ωB97M-V/SMD//B3LYP-D4 with no outer waters predicts that the aqueous conversion of [Sr(NH2OH)(H2O)7]²⁺ (dodecahedral, singlet, ligand bound by 1 amine N, protonated at O on N) to [Sr(NH2OH)(H2O)6]²⁺ (capped octahedral, singlet, ligand bound by 1 amine N, protonated at O on N) (balanced by liquid water; ligand, in any protonation state: hydroxylamine) (remark: not checked against measurements) has a standard Gibbs energy change at 25 °C of 17.2 kJ/mol.

ωB97M-V/SMD//B3LYP-D4 with no outer waters gives the aqueous conversion of [In(C6H4NO2)(H2O)4]²⁺ (octahedral, singlet, ligand bound by 1 carboxyl O and 1 ring N) to [In(C6H5NO2)(OH)(H2O)4]²⁺ (octahedral, singlet, ligand bound by 1 carboxyl O, protonated at ring N) (balanced by liquid water; ligand, in any protonation state: picolinate) (remark: not checked against measurements) a standard Gibbs energy change at 25 °C of 28.4 kJ/mol.